{"compound": "Pd5Te", "space_group": "Cmmm", "system": "(010) surface, 11.5 Å film", "method": "r2SCAN", "work function [eV]": 4.71}